mBEEF run on BaSr2Hf3O9 (space group P4/mmm, tetragonal) finished: average electron effective mass = 0.51 m_0
PBEsol run on Fr2K4I4BrCl (space group Cm, monoclinic) finished: G_VRH = 5.78 GPa, Hill-averaged Young's modulus = 14.88 GPa, max. Γ phonon freq. (computed cell) = 136.4 1/cm, energy relative to the composition-weighted average of FrK2I2Br and FrK2I2Cl in their Cm forms = 0.730 meV per atom, Poisson's ratio from the Hill-averaged bulk and shear moduli = 0.286, speed of sound (longitudinal, polycrystalline) = 2.239 km s⁻¹
HSE06 run on Cr4Ru (space group I4/m, tetragonal) finished: theoretical bandgap energy = 0.00 eV
AM05 run on ZnCdC2N4 (space group P2/m, monoclinic) (remark: doubtful: it includes the strain energy of another functional's geometry) finished: energy relative to the composition-weighted average of CdCN2 and ZnCN2 in their R-3m forms = 18.02 meV per atom
PET-OMat-S (machine-learned potential) run on Fe3Ga2Al (space group P4/mmm, tetragonal) finished: bulk modulus B = 162 GPa
PBEsol run on TiRhCoZn (space group F-43m, cubic), at 20 GPa finished: frequency of the lowest Γ-point optical mode (negative values denote imaginary frequencies) = 253.3 1/cm
HISS run on ZrNb2Mo3 (space group P4/mmm), on the lattice of TiNb2Mo3 finished: DOS near EF (about ±0.2 eV) = 0.827 states/eV per atom
MN12-SX run on HfPtS4 (space group P-3m1, trigonal), on the lattice of HfZrS4 finished: theoretical smallest direct gap = 2.349 eV
optB86b-vdW run on ZnIn2S2Se2 (space group P1, triclinic) (remark: doubtful: it includes the strain energy of another functional's geometry) finished: enthalpy of formation = -0.65 eV per atom
HSE06 run on CdZn3Hg2S5Se (space group Cm, monoclinic), on the lattice of MgZn3Hg2S5Se finished: frequency of the lowest Γ-point optical mode (negative values denote imaginary frequencies) = 20.58 1/cm
LDA run on CaGeF6 (space group Fm-3m, cubic) finished: enthalpy of formation = -3.25 eV per atom
PBEsol run on Co5Al4Ge (space group P4/mmm), +1% uniaxial strain along [001], other dimensions held (remark: without LO-TO splitting) finished: highest-frequency Γ mode without LO–TO splitting = 397 1/cm
PBEsol run on Zr4LiCu (space group Cmmm, orthorhombic) finished: V/N = 19.1 Å^3/atom
r2SCAN run on Mo2Mn3Si (space group R-3m), on the lattice of Nb2Mn3Si finished: frequency of the lowest Γ-point optical mode (negative values denote imaginary frequencies) = 130.9 1/cm
PET-OMat-S (machine-learned potential) run on In3GaP3Sb (space group R3m, rhombohedral), +3% uniaxial strain along [1-100] finished: energy difference ΔE with respect to the unstrained lattice = 6.207 meV per atom, uniaxial normal stress (compression negative) = 2.436 GPa
PET-MAD-S 1.6 (machine-learned potential) run on Ti6Ga2C (space group P4/mmm, tetragonal) finished: V/N = 15.1 Å^3/atom
B3LYP run on CdS (space group P3_221, trigonal), on the lattice of HgS finished: theoretical bandgap energy = 1.62 eV; vs observed: unstrained CdS (phase not stated): band gap 2.5 eV (macroscopic crystal)
r2SCAN run on Fr3CsPt2H4 (space group Amm2, orthorhombic) finished: density = 7.237 g/cm3, average distance from each atom to its closest neighbor = 2.274 Å, a-axis lattice constant = 6.371 Å, cell parameter along the b axis = 6.373 Å, lattice parameter c = 13.52 Å, mean interatomic distance between francium and its 5 nearest neighbouring atoms = 3.203 Å
PET-MAD-S 1.6+D3(BJ) (machine-learned potential) run on Be4Mg3Se2Te5 (space group R3m, rhombohedral) finished: enthalpy of formation = -0.74 eV per atom
r2SCAN run on ZnNbCu4 (space group F-43m, cubic), on the lattice of MgNbCu4 (remark: without LO-TO splitting) finished: highest-frequency Γ mode without LO–TO splitting = 338 1/cm
MACE-MPA-0+D3(BJ) (machine-learned potential) run on Cd3Hg2Se3Te2 (space group Cm, monoclinic) finished: enthalpy of formation = -0.35 eV per atom
PET-MAD-S 1.6 (machine-learned potential) run on Zn2GaPN4 (space group I-4), +2% biaxial strain in the (001) plane (remark: without LO-TO splitting) finished: highest-frequency Γ mode without LO–TO splitting = 852 1/cm
vdW-DF-cx run on TiRuNiAl (space group P4mm, tetragonal) finished: theoretical bandgap energy = 0.00 eV
PBEsol run on HfZrTiN3 (space group P-6m2, hexagonal) finished: DOS near EF (about ±0.4 eV) = 0.281 states/eV per atom, G_VRH = 152.2 GPa, Hill-averaged Young's modulus = 385.0 GPa, single-crystal elastic constant C11 = 519.8 GPa, single-crystal elastic constant C12 = 152.7 GPa, single-crystal elastic constant C13 = 133.2 GPa